AuPt2Ca3 [P4/mmm] by DFT-r2SCAN => absorption of a small sphere in water (400 to 700 nm) 31 μm²/μm³, absorption of a small sphere in water (700 to 1350 nm) 3.9 μm²/μm³